DFT results

## Gd,Ti-codoped m-ZrO$_{2}$ (P21/c), 6.25% Gd and 3.12% Ti per cation site, compensating V_O on 1.56% of O sites, σ = 0, single SQS configuration, Zr$_{29}$Gd$_{2}$TiO$_{63}$
HSE06 on r2SCAN+rVV10 geometries results
remark: not checked against measurements; 4f levels left out
highest filled level relative to the polar Pca21 phase's (aligned at the anions): -0.01 eV
lowest empty level relative to the polar Pca21 phase's (aligned at the anions): -0.01 eV

## HfO$_{2}$ + 6.25 at.% In + 6.25 at.% Nb (cation basis), orthorhombic Pbca, antipolar, σ = 0, single SQS configuration, Hf$_{28}$In$_{2}$Nb$_{2}$O$_{64}$
HSE06 on r2SCAN+rVV10 geometries results
remark: not checked against measurements
highest filled level relative to the polar Pca21 phase's (aligned at the anions): -0.11 eV
lowest empty level relative to the polar Pca21 phase's (aligned at the anions): -0.05 eV